| compound | space group | case | functional | result |
|---|---|---|---|---|
| In2Ag2MgLa | P-3m1, trigonal | at the lattice parameters of SrMgAg2In2 | r2SCAN+SOC | computed energy gap 0.00 eV |
| hexagonal BaBr2 | - | uniaxial [1-100] strain of +3%, laterally clamped | PBE0 | computed direct band gap 5.631 eV |